| Formula | Case | Functional | Remark | Result |
|---|---|---|---|---|
| *CHCHCHCHCCH$_2$C + *O → *CHCCHCHCCH$_2$C + *OH on Ir(100) | - | optB88-vdW//rev-vdW-DF2 | not checked against measurements | reaction energy with each species adsorbed separately -0.73 eV |
| bare tungsten (110) substrate | band of the skeletal bend at CH bonded to two C and Ru (the lower in wavenumber of 2 such; 2 modes per cell) at the reacting site after the step RuCp2 → Ru(C5H5)* + C5H5*, cell area 1.1 nm² | PBEsol | not checked against measurements; the product may have lower forms | IR band intensity per simulation cell (electric field along the surface normal) 0.0 km/mol |